First-principles data

SbAs$_2$P [Pm, No. 6]
functional: r2SCAN+rVV10
unscreened intraband plasma energy: 1.50 eV
minimum unscreened plasma energy over polarizations: 0.99 eV
lowest plasmon energy: 17.97 eV
solar absorptance of an opaque sample: 52 %
daylight transmittance of a 10 nm film: 18 %
width of the photon-energy range with hyperbolic dispersion: 0.00 eV

Ca$_3$Ag$_2$Al$_9$ [Immm, No. 71]
functional: r²SCAN
unscreened intraband plasma energy: 3.31 eV
minimum unscreened plasma energy over polarizations: 2.79 eV
lowest plasmon energy: 13.37 eV
localized surface plasmon resonance quality factor −ε$_1$/ε$_2$ at 633 nm: 0.22
solar absorptance of an opaque sample: 37 %
daylight transmittance of a 10 nm film: 17 %